crystal & space group & theory & mean atomic volume [Å^3/atom] \\
\hline
SeTe2 & P63mc & r2SCAN meta-GGA & 31.9 \\
Cd8Li3 & R-3m & r2SCAN+rVV10 & 19.1 \\